Q: What does PET-MAD-S 1.6 (machine-learned potential) give for NaTaF6 in P42/mcm?
A: The volume is 13.7 Å³/atom.

Task: estimate the r²SCAN result for YCuGa in No. 12 (in the YAgGa lattice).
Answer: elastic Debye temperature 301.2 K